Computed values

crystal; case; method; remark; result
Ge(110) surface with each topmost Ge atom bonded to one H atom; etch step (*Ge)(*GeH)2GeBr + H2O(g) → (*Ge)(*GeH)GeBr(OH) + *GeH2 (H2O breaking the Ge-Ge chain bond), lateral cell size: 1.36 nm²; transition-state theory on HSE06-D3(BJ)//r²SCAN+rVV10 with a ωB97M-V cluster correction; r2SCAN+rVV10 missed its lab check on barriers; "log10 of the rate of crossing the barrier in s⁻¹ (from the gas at 1 Torr, per free site, 25 °C) -39.7; log10 of the rate of crossing the barrier in s⁻¹ (from the gas at 1 Torr, per free site, 250 °C) -21.6; log10 of the rate of crossing the barrier in s⁻¹ (from the gas at 1 Torr, per free site, 600 °C) -11.8; log10 of the rate constant of crossing the barrier in s⁻¹ (from the adsorbed state, 25 °C) -33.9; log10 of the rate constant of crossing the barrier in s⁻¹ (from the adsorbed state, 250 °C) -14.8"
(101) surface of α-cristobalite SiO2 with 4.9 Q³ silanols per nm²; "reaction O-Si(OMe)3* + H2O → O-Si(OH)(OMe)2* + MeOH (co-reactant's ligand exchange; following O-H* + Si(OMe)4 → O-Si(OMe)3* + MeOH; the grafted Si is bonded to one O of the surface), computational cell spanning 1.63 nm^2"; transition-state theory on r²SCAN+rVV10; "this method missed its lab check on barriers; a higher saddle may lie on the way"; "log10 of the rate of crossing the barrier in s⁻¹ (from the gas at 1 Torr, per free site, 100 °C) -4.4; log10 of the rate of crossing the barrier in s⁻¹ (from the gas at 1 Torr, per free site, 200 °C) -3.5; log10 of the rate of crossing the barrier in s⁻¹ (from the gas at 1 Torr, per free site, 300 °C) -2.9; log10 of the rate of crossing the barrier in s⁻¹ (from the gas at 1 Torr, per free site, 400 °C) -2.5; log10 of the rate constant of crossing the barrier in s⁻¹ (from the adsorbed state, 100 °C) -3.0; log10 of the rate constant of crossing the barrier in s⁻¹ (from the adsorbed state, 200 °C) -0.1"
Si(100)-2×1 with the dangling bond of every dimer atom saturated by one H; etch step (*Si)2(*SiH)Si• + BCl3(g) → (*Si)2(*SiH)SiCl + BCl2(g) (the dangling bond taking Cl from BCl3), lateral cell size: 1.18 nm²; transition-state theory on HSE06-D3(BJ)//r²SCAN+rVV10 with a ωB97M-V cluster correction; "r2SCAN+rVV10 missed its lab check on barriers; semilocal DFT tends to lower or remove radicals' barriers; the products lie above the transition state"; "log10 of the rate of crossing the barrier in s⁻¹ (from the gas at 1 Torr, per free site, 25 °C) -11.2; log10 of the rate of crossing the barrier in s⁻¹ (from the gas at 1 Torr, per free site, 250 °C) -5.4; log10 of the rate of crossing the barrier in s⁻¹ (from the gas at 1 Torr, per free site, 600 °C) -2.1; log10 of the rate constant of crossing the barrier in s⁻¹ (from the adsorbed state, 25 °C) -7.1; log10 of the rate constant of crossing the barrier in s⁻¹ (from the adsorbed state, 250 °C) 1.6; log10 of the rate constant of crossing the barrier in s⁻¹ (from the adsorbed state, 600 °C) 6.3"